Computed values

Rh$_{7}$Ge [#25] by PBEsol -> E$_{form}$ -0.10 eV atom⁻¹
C4Te6 [P21/c] by HSE06+D3(BJ) (remark: doubtful: it includes the strain energy of another functional's geometry) -> E$_{form}$ 0.94 eV atom⁻¹
Co$_{8}$Zr$_{3}$Sc [#160] by LDA (remark: doubtful: it includes the strain energy of another functional's geometry) -> E$_{form}$ -0.42 eV atom⁻¹
titanium(III) oxybromide [#59] by r2SCAN (remark: doubtful: it includes the strain energy of another functional's geometry) -> E$_{form}$ -2.41 eV atom⁻¹
SnSc2Te4 [R-3m] by rev-vdW-DF2 -> E$_{form}$ -0.36 eV atom⁻¹
Fe$_{2}$S$_{2}$ClI [#25] by HSE06 (remark: doubtful: it includes the strain energy of another functional's geometry) -> E$_{form}$ -0.30 eV atom⁻¹
FeSr$_{2}$BaO$_{5}$ [#71], ferromagnetic order by SCAN+rVV10 (remark: doubtful: it includes the strain energy of another functional's geometry) -> E$_{form}$ -2.66 eV atom⁻¹
Al$_{3}$CoTa$_{4}$ [#8] by PET-OMat-S (machine-learned potential) -> E$_{form}$ -0.13 eV atom⁻¹
GaTaZrC [#164] by PBEsol -> E$_{form}$ -0.68 eV atom⁻¹
MgPb$_{2}$Si$_{2}$O$_{7}$ [#113] by r2SCAN -> E$_{form}$ -2.52 eV atom⁻¹
Mo4Ir [I4/m] by PET-OMat-S (machine-learned potential) -> E$_{form}$ 0.05 eV atom⁻¹
Ca$_{3}$Al$_{3}$Si$_{2}$TaO$_{14}$ [#150] by PBEsol -> E$_{form}$ -3.13 eV atom⁻¹
Nb$_{2}$Pb$_{2}$BaO$_{8}$ [#160] by SevenNet-l3i5+D3(BJ) (machine-learned potential) -> E$_{form}$ -2.21 eV atom⁻¹
MoNi4Cu [I422] by r2SCAN -> E$_{form}$ 0.46 eV atom⁻¹
SrMgGa4 [P-6m2] by PBEsol -> E$_{form}$ -0.36 eV atom⁻¹
ZnCoMn$_{2}$C [#123] by SCAN (remark: doubtful) -> E$_{form}$ -0.07 eV atom⁻¹
In$_{3}$AlCd$_{2}$O$_{8}$ [#166] by PBEsol+D3(BJ) (remark: doubtful: it includes the strain energy of another functional's geometry) -> E$_{form}$ -1.79 eV atom⁻¹
CSe2 [Pna21] by HSE06 (remark: doubtful: it includes the strain energy of another functional's geometry) -> E$_{form}$ 0.72 eV atom⁻¹
C$_{4}$H$_{9}$NO$_{4}$S [#7] by rVV10 -> E$_{form}$ -0.65 eV atom⁻¹
AgSbF$_{4}$ [#31] by PET-MAD-S 1.6 (machine-learned potential) (remark: doubtful: it relaxed to a cell whose proportions differ from the given one's by over 8%) -> E$_{form}$ -2.00 eV atom⁻¹
CrZnSi$_{4}$O$_{10}$ [#130] by HSE06 -> E$_{form}$ -2.59 eV atom⁻¹
Co2AlSn2 [P-3m1] by PBEsol -> E$_{form}$ -0.25 eV atom⁻¹
HfSc$_{5}$N$_{6}$ [#12] by TM (remark: doubtful: it includes the strain energy of another functional's geometry) -> E$_{form}$ -2.06 eV atom⁻¹
TiLa$_{4}$AsTe$_{2}$ [#10] by LDA (remark: doubtful: it includes the strain energy of another functional's geometry) -> E$_{form}$ -0.85 eV atom⁻¹
BiTlKH [#156] by PBEsol -> E$_{form}$ -0.10 eV atom⁻¹
SnCu$_{2}$Cs$_{2}$Te$_{4}$ [#21] by AM05 (remark: doubtful: it includes the strain energy of another functional's geometry) -> E$_{form}$ -0.41 eV atom⁻¹
In$_{4}$AgCo$_{2}$Ti$_{4}$ [#10] by PBEsol -> E$_{form}$ -0.28 eV atom⁻¹
Fe$_{2}$La$_{3}$Ge$_{2}$ [#71] by r2SCAN -> E$_{form}$ -0.30 eV atom⁻¹
MgMnCu4Cd2 [P4/mmm] by vdW-DF2 -> E$_{form}$ 0.07 eV atom⁻¹
WMoB [#127] by r2SCAN -> E$_{form}$ -0.30 eV atom⁻¹
Na$_{2}$Sb$_{2}$SeS$_{3}$ [#166] by MS-B86bl (remark: doubtful: it includes the strain energy of another functional's geometry) -> E$_{form}$ -0.59 eV atom⁻¹
AuEuP [#119] by PET-OMat-S (machine-learned potential) -> E$_{form}$ -0.90 eV atom⁻¹